DFT results

At the GGA-PBEsol level, Ni (Fm-3m) (under uniaxial tension along [100], all other stress components relaxed) (remark: past the first instability in PBEsol) shows a bond length d of the most stretched Ni–Ni pair at a tensile strain of 45% of 2.985 angstrom.